First-principles data

rhombohedral O₆SbSr₃ (R-3), Sr-site Y (site 1 of 2), 1 in 12 by r2SCAN => density of states within about 0.4 eV of the Fermi energy 0.717 states/eV per atom
hexagonal Ag₃Mg₃Pd₂ (P-62m), neutral Ag vacancy, 24-atom cell by MS-B86bl => density of states within about 0.4 eV of the Fermi energy 0.318 states/eV per atom
rhombohedral AlBaPd₂ (R-3m) by HSE06 => density of states within about 0.4 eV of the Fermi energy 0.410 states/eV per atom
monoclinic Au₉Ca₃Sn₂ (C2/m), neutral Au-on-Sn antisite defect, 28-atom cell by SG4 => density of states within about 0.4 eV of the Fermi energy 0.360 states/eV per atom
Zr5Pb3Sb (P63/mcm), Al substituting for Pb, 1 in 12 by r²SCAN+SOC => density of states within about 0.4 eV of the Fermi energy 0.500 states/eV per atom
triclinic C₃Cu₂S₃ (P-1) by HSE06 => density of states within about 0.4 eV of the Fermi energy 0.126 states/eV per atom, GH 22.56 GPa, modulus of elasticity (Hill average) 59.17 GPa, ν_VRH 0.311
orthorhombic AgCo₂Sc₅ (Fmmm), Ag-site Pd, 1 in 4 by vdW-DF3-opt1 => density of states within about 0.4 eV of the Fermi energy 0.990 states/eV per atom
ThIrSi3 (I4mm), under -2% of biaxial strain in the (001) plane (on the ordered crystal's own axes) by r2SCAN => density of states within about 0.4 eV of the Fermi energy 0.351 states/eV per atom
Ta4NbWP6 (Imm2), neutral Nb-on-Ta antisite (site 2 of 4), 36-atom cell by r2SCAN => density of states within about 0.4 eV of the Fermi energy 0.229 states/eV per atom
orthorhombic Ca₆PtRh (Amm2), neutral Ca self-interstitial, 24-atom cell by PBEsol => density of states within about 0.4 eV of the Fermi energy 0.636 states/eV per atom
Y8P3S4 (C2/m), neutral Y vacancy (next to 3 P and 3 S), 30-atom cell by r2SCAN => density of states within about 0.4 eV of the Fermi energy 0.334 states/eV per atom
Ca3RhZn3 (P-1), Zr substituting for Ca (8-fold site), 1 in 12 by r2SCAN => density of states within about 0.4 eV of the Fermi energy 0.566 states/eV per atom
Y8GeAs3Te3 (R-3m), neutral Y vacancy (6-fold site), 30-atom cell by r²SCAN+SOC => density of states within about 0.4 eV of the Fermi energy 0.355 states/eV per atom
SrPd4Ag (F-43m) by r2SCAN => density of states within about 0.4 eV of the Fermi energy 0.569 states/eV per atom
orthorhombic Ca₂GaGe₄Zn₃ (C222), Ge-site Bi (site 1 of 3), 1 in 12 by HSE06 => density of states within about 0.4 eV of the Fermi energy 0.179 states/eV per atom
SnGe6 (R-3m) by LDA => density of states within about 0.4 eV of the Fermi energy 0.063 states/eV per atom
rhombohedral Sb₃Se₈V (R-3m) by HSE06+D3(BJ) => density of states within about 0.4 eV of the Fermi energy 0.148 states/eV per atom, spin polarization near the Fermi level -51.69 %, max. atomic spin moment ms 2.072 μ_B
trigonal Au₂Ga₂Ni (P3m1) by HISS => density of states within about 0.4 eV of the Fermi energy 0.298 states/eV per atom
CuAl2-type NiTa₂ (I4/mcm), Ni-site Li, 25% Li by LDA => density of states within about 0.4 eV of the Fermi energy 0.968 states/eV per atom
orthorhombic CrHfP (Pnma) by LDA => density of states within about 0.4 eV of the Fermi energy 0.935 states/eV per atom, spin polarization near the Fermi level 23.24 %, max. atomic spin moment ms 0.729 μ_B
hexagonal Mo₂N₄TiV (P-6m2) by PBEsol => density of states within about 0.4 eV of the Fermi energy 0.394 states/eV per atom
tetragonal Al₃Ru₂ (I4/mmm), Ru-site Nb, 1 in 10 by r2SCAN => density of states within about 0.4 eV of the Fermi energy 0.274 states/eV per atom
orthorhombic Ca₂CuPd₂ (Immm), neutral Pd-on-Cu antisite defect, 30-atom cell by optB88-vdW => density of states within about 0.4 eV of the Fermi energy 0.379 states/eV per atom
CuAuO2 (P63/mmc), S substituting for O, 1 in 16 by PBEsol => density of states within about 0.4 eV of the Fermi energy 0.721 states/eV per atom, spin polarization near the Fermi level 2.34 %, total spin magnetic moment of the cell 5.122 μ_B, max. atomic spin moment ms 0.538 μ_B
tetragonal CaGeN (P4/nmm), neutral Ge-on-Ca antisite defect, 24-atom cell by r2SCAN => density of states within about 0.4 eV of the Fermi energy 0.154 states/eV per atom
rhombohedral AuCoSn₆ (R-3), Au-site Ag, 1 in 4 by HSE06 => density of states within about 0.4 eV of the Fermi energy 0.354 states/eV per atom
tetragonal Cu₂GePdSe₄ (I-42m) by WC => density of states within about 0.4 eV of the Fermi energy 0.564 states/eV per atom
tetragonal Al₃Cu₂Pt₃ (P4mm), neutral Pt-on-Al antisite defect (next to 6 Al, 4 Cu and 2 Pt), 32-atom cell by BEEF-vdW => density of states within about 0.4 eV of the Fermi energy 0.373 states/eV per atom
monoclinic CSi₄Sn (Cm), neutral C vacancy (next to 4 Si), 36-atom cell by optB88-vdW => density of states within about 0.4 eV of the Fermi energy 0.203 states/eV per atom
LiNb4O6 (Pmmm), neutral Nb vacancy (site 1 of 3), 33-atom cell by HSEsol => density of states within about 0.4 eV of the Fermi energy 0.188 states/eV per atom
orthorhombic AlIn₂Sb₃ (Pmmn), neutral In vacancy (site 2 of 2), 24-atom cell by HSE12s => density of states within about 0.4 eV of the Fermi energy 0.332 states/eV per atom
tetragonal Al₅Ru (I4/mcm) by LAK => density of states within about 0.4 eV of the Fermi energy 0.421 states/eV per atom